MgNi2O3 (Immm) by N12 → DOS within ~0.4 eV of E<sub>F</sub> 0.338 states/eV per atom, spin polarization ratio near the Fermi energy 8.54 %, largest on-site spin moment 1.439 μB